First-principles data

hydroxylated (0001) surface of α-quartz SiO₂ (geminal silanols, 9.7 OH/nm²), ordered monolayer of the aminosilane C10H17NSi (O-H* + R-SiMe2(NMe2) → O-SiMe2R* + HNMe2, R = phenyl), molecular coverage 3.25 nm⁻², 2 per periodic cell | BEEF-vdW on rev-vdW-DF2 geometries (remark: not checked against measurements; includes a rearrangement of the surface) | grafting energy per molecule from the vapour onto the ungrafted surface (favourable when negative) 0.11 eV
GaMe3 adsorbed on TiN(111), with a full layer of NH in the places of the next N, associative (non-dissociative) adsorption at 1.08 nm⁻² | RPA@PBEsol//r2SCAN+rVV10 (remark: not checked against measurements; an idealized termination) | adsorption energy (negative if bound) -0.47 eV
antipolar orthorhombic Pbca ZrO₂ with a bismuth cation fraction of 12.5% and a compensating oxygen-vacancy concentration of 3.12% of O sites, fully relaxed Zr₂₈Bi₄O₆₂ supercell, one special quasi-random structure | HSE06 on r2SCAN+rVV10 geometries (remark: not checked against measurements) | energy above the polar orthorhombic phase (Pca2_1) 11.1 meV per formula unit
diamond (C), substitutional H dopant, 1×10²⁰ cm⁻³ neutral defects, each with 1 unpaired electron and hydrogen relaxed off-center | PBEsol (partly with r2SCAN force constants) + T-matrix and Boltzmann transport (remark: the same calculation in r2SCAN missed its lab check; leaves out scattering by the defect's spin or reorientation; from a small supercell, whose images affect the defect strongly) | 200 K lattice thermal conductivity 932 W/(m K) | 400 K lattice thermal conductivity 444 W/(m K) | 600 K lattice thermal conductivity 386 W/(m K)
amorphous In-Ga-Zn-O (In:Ga:Zn = 1:3:2), Zn atom (bonded to 4 O; 3.59 Å from the defect) at an O vacancy (charge 0; the missing O was bonded to 3 Ga; nearest metals Ga at 1.4 Å, Ga at 1.6 Å, Ga at 3.3 Å, Zn at 3.3 Å and Zn at 3.3 Å) | HSE06 on r2SCAN geometries (remark: such values missed their lab check; a learned potential made the glass) | ⁶⁷Zn quadrupole coupling constant (C_Q) -9.9 MHz
reaction H₂O + SiH₄ → SiH₃(OH) + H₂ in aqueous solution, 1 molar in pure water, molecules treated as undissociated, explicit solvent omitted | ωB97M-V/SMD//B3LYP-D4 (remark: checked against only a few measurements) | free energy of reaction ΔGr (T = 25 °C) -55.1 kJ mol⁻¹ | electronic reaction energy -43.2 kJ mol⁻¹
interstitial hydrogen near the 4H-SiC(0001)/Al₂O₃ interface, 1.2 Å into the amorphous Al2O3 from interface 1, the Si face, (0001), of 4H-SiC against Al2O3, bonded to 1 O at charge +1, bonded to 2 Al at charge -1 | TASK (remark: one site in one model; the glass itself may hold the carrier; includes a wider rearrangement of the stack; its depth differs with its charge; the same calculation in HSE06 missed its lab check) | +1/-1 trap level above the valence band edge of 4H-SiC 2.09 eV
reaction ZnBrI(g) → ZnI(g) + Br(g) | ωB97M-V//ωB97X-D3(BJ) (remark: not checked against measurements) | bond dissociation energy at 0 K 3.73 eV
amorphous HfO2 with 6.7 OH per nm², intact adsorbed MoO2Cl2, coverage 0.84 per nm² | r2SCAN on r2SCAN+rVV10 geometries (remark: one small patch, and a learned potential made the glass) | adsorption-induced vacuum level shift ΔE_vac (relative to the surface without adsorbate) 0.82 eV
a-InGaZnO₄ model prepared by cooling at 270 K/ps, O atom (bonded to 1 In and 2 Ga; 3.17 Å from the defect) at an O vacancy holding one H (charge -1; as H on metal; the missing O was bonded to 2 In and 2 Ga; nearest metals Ga at 1.8 Å, Ga at 2.3 Å, In at 2.5 Å, Zn at 3.4 Å and In at 3.5 Å) | r2SCAN meta-GGA (remark: such values missed their lab check; a learned potential made the glass; the structure isn't a minimum in HSE06; it may ionize in a larger cell; metals trap two of the electrons, and in HSE06 such forms are almost never as stable as charge +1; includes a lasting rearrangement of the glass) | ¹⁷O QCC (C_Q) 6.09 MHz | asymmetry parameter of the nuclear quadrupole interaction 0.11
4H-SiC(0001), with one H on each top Si atom, after adsorbing 6.1 HF per nm², reaction HF(g) → HF(surface, split or whole), 0.98 nm² cell | (RPA+rSE)@PBEsol//r2SCAN+rVV10 (remark: r2SCAN+rVV10 missed its lab check on metals; a rebuilt layer, which a real surface needn't reach; on the hexagonally stacked one of this polytype's two terraces) | mean differential reaction energy over the range from zero to this coverage -0.97 eV
the reaction HCOOH* + Cl* → HCOO* + HCl* on Rh(111) precovered with 6.0 Cl per nm², 1.01 nm² cell | optB88-vdW//rev-vdW-DF2 (remark: not checked against measurements) | energy change of the surface reaction, each species adsorbed on its own 0.38 eV
reaction TiI4* + SiCl3* → TiI3* + SiCl3I* on Si-terminated C49-TiSi2(021) (axes a < c < b) | optB88-vdW//rev-vdW-DF2 (remark: this method puts whole depositions too far uphill; the surface itself rearranges) | energy change of the surface reaction, each species adsorbed on its own 0.88 eV
near-interface Ge dangling bond with three Ge–Si back bonds in the SiO₂/unstrained Si₀.₇₅Ge₀.₂₅(001) system, at a depth of 0.6 Å in the Si₀.₇₅Ge₀.₂₅ from interface 2 | HSE06 hybrid DFT (remark: one site in one model; this method missed its lab check) | A_iso(73Ge) of the atom with the highest spin population, q = 0 -168.8 MHz
Si in Fd-3m, interstitial C at the full screw dislocation core, Burgers vector 1/2⟨110⟩, line along ⟨110⟩, core structure: glide set, reconstructed with a double period, one defect per 15.4 Å of line | HSE06 on r2SCAN geometries (remark: not checked against measurements) | lowest-formation-energy charge state in the dislocation core, EF at midgap 0.00 e | ground-state charge of the defect in bulk material away from the dislocation, EF at the middle of the band gap 0.00 e | Fermi level above the bulk VBM at which the defect in the bulk changes between charge states +1 and 0 0.32 eV | Fermi level above the bulk VBM at which the defect in the bulk changes between charge states 0 and -1 1.02 eV
amorphous Si3N4 with 4.3 NH2 and 4.3 NH per nm², reaction [C5H7O2]* + MoO2Br2 → Br* + [C5H7O2]MoO2Br at a full inhibitor layer of acetylacetone (enol) (bound by Hacac + NH2* → C5H7O2* + NH3; 3.4 per nm²), 1.16 nm² cell, gas at 10 Pa | transition-state theory on r2SCAN+rVV10 (remark: not checked against measurements; a higher saddle may lie on the way; its edge-sharing tetrahedra may be unusually reactive; one patch of a glass that a learned potential made; the slab has a lower form; with estimated vibrations) | lg(A/s⁻¹) for the forward reaction of the adsorbed reactant, T = 400 °C 13.2 | log10 of the rate constant from the adsorbed state in s⁻¹ at 400 °C -13.3
splitting of chemisorbed SiF₂I into adsorbed SiFI and a fluorine adatom on Si-terminated NbSi₂(10-12) | RPBE//rev-vdW-DF2 (remark: not checked against measurements) | energy change of the surface reaction, each species adsorbed on its own 0.39 eV
layer of F adatoms on the Mo/N-terminated β-Mo₂N(001) surface, A = 1.08 nm² | RPBE//rev-vdW-DF2 (remark: not checked against measurements; lies above a mixture of thinner and denser layers in rev-vdW-DF2) | average formation energy per adsorbate with respect to F₂ gas, 7.4 adsorbates/nm² -3.66 eV
freestanding (011)-oriented Hf₀.₅Zr₀.₅O₂ thin film 4 cation layers thick, cut from the ferroelectric orthorhombic Pca2_1 phase, polar c axis, layer-by-layer Hf/Zr ordering, no adsorbates | r2SCAN+rVV10 (remark: not checked against measurements; it may have no barrier to the lower form; only metastable) | ratio of mid-film to bulk polar displacement along the bulk polar direction 38 % | magnitude of the in-plane cation–anion polar displacement at the film center 0.191 angstrom | mid-film polar displacement δz (cations relative to anions, z toward the positive face) 0.013 angstrom
gaseous W(PH3), name: (phosphine)tungsten | PBE0-D3(BJ)//ωB97X-D3(BJ) (remark: not checked against measurements) | VDE (rearranged anion) 1.21 eV
monolayer WS₂ capped with amorphous HfO₂, S atom (bonded to 3 W at 2.39 to 2.41 Å and 1 Hf at 2.94 Å; 1.5 Å into the monolayer WS2 from the interface) in a stack | PBEsol ΔSCF on HSE06+D3(BJ) geometries (remark: atoms' shifts narrowly missed their lab check; one small model of the interface) | core-level S 2p binding-energy shift (relative to the mean line inside the monolayer WS2) 0.33 eV | initial-state part of the S 2p shift (relative to the mean line inside the monolayer WS2) 0.34 eV | final-state (screening) part of the S 2p shift (relative to the mean line inside the monolayer WS2) -0.01 eV
Ir(111) with a quarter monolayer of O adsorbed at fcc hollows in a (2×2) pattern, surface Ir atom (bonded to 9 Ir, and to C of the adsorbate; 1.0 Å below the adsorbate-free surface's top heavy atom) beside intact adsorbed dicobalt hexacarbonyl tert-butylacetylene, θ = 0.98 nm⁻² | RPBE ΔSCF on r2SCAN+rVV10 geometries (remark: its lab check passed, but had no case like this; at best metastable, as a reacted form is lower) | binding energy of the Ir 4f7/2 photoemission line (zero at the Fermi level, calibrated using one measured line) 60.48 eV | Ir 4f7/2 BE shift from the substrate signal -0.33 eV
gas-phase dissociative electron attachment e⁻ + MgH(tBu) → Mg(tBu)⁻ + H | B2GP-PLYP-D3(BJ)//ωB97X-D3(BJ) (remark: not checked against measurements) | thermodynamic threshold energy at 0 K 1.83 eV
epitaxial Pt film lattice-matched in plane to bare cubic TaN(100) | rev-vdW-DF2 (remark: the same calculation in r2SCAN+rVV10 missed its lab check on wetting; includes a change of the substrate itself; a soft, vacancy-free slab, unlike the real crystal; the slab's layers can slide, which moves energies by 0.2 eV) | energy change per atom on transferring metal from its unstrained bulk to monolayer 3 -0.03 eV